DFT results

crystal	system	functional	result
[Al(C<sub>6</sub>H<sub>4</sub>NO<sub>2</sub>)(H<sub>2</sub>O)<sub>4</sub>]²⁺(aq)	octahedral, singlet, ligand bound by 1 carboxyl O and 1 ring N; ligand, in any protonation state: picolinate	B3LYP-D4/C-PCM with no outer waters	Al–O(carboxyl) distance 1.853 Å; d(Al–N_ring) 1.987 Å; d<sub>min</sub>(Al–OH2) 1.902 Å; max. aluminum–water bond length r(Al–O<sub>w</sub>) 1.941 Å
[Al(C<sub>3</sub>H<sub>7</sub>NO<sub>2</sub>)(OH)(H<sub>2</sub>O)<sub>4</sub>]²⁺(aq)	octahedral, singlet, ligand bound by 1 carboxyl O, protonated at amine N; ligand, in any protonation state: β-alaninate	B3LYP-D4/C-PCM with no outer waters	Al–O(carboxyl) distance 1.864 Å; Al–O(hydroxide) bond distance 1.803 Å; d<sub>min</sub>(Al–OH2) 1.943 Å; max. aluminum–water bond length r(Al–O<sub>w</sub>) 1.978 Å
[Al(C<sub>3</sub>H<sub>6</sub>NO<sub>3</sub>)(H<sub>2</sub>O)<sub>4</sub>]²⁺(aq)	octahedral, singlet, ligand bound by 1 amine N and 1 carboxyl O, protonated at alcohol O; ligand, in any protonation state: L-serinate	B3LYP-D4/C-PCM with no outer waters	Al–O(carboxyl) distance 1.847 Å; r(Al–N_amine) 2.012 Å; d<sub>min</sub>(Al–OH2) 1.915 Å; max. aluminum–water bond length r(Al–O<sub>w</sub>) 1.939 Å